| crystal | case | functional | separation of the zinc and chlorine atoms between which the reaction forms a bond [Å] | Zn-Cl Mayer bond order (bond formed by the reaction) |
|---|---|---|---|---|
| post-reactive complex for Ti(CH3)Cl3 + Zn(C2H5)2 → Ti(C2H5)(CH3)Cl2 + Zn(C2H5)Cl (ligand exchange, gas phase) | singlet spin state | ωB97X-D3(BJ) | 2.31 | 0.52 |